Computed values

cubic Co(110) surface [Fm-3m, #225], 3.7 Å film | MEAM (force field) | specific surface energy: 2.3 J m-2 [measured: Co (Fm-3m): mean surface energy = 2.282 J/m² (high temperature, near melting point)]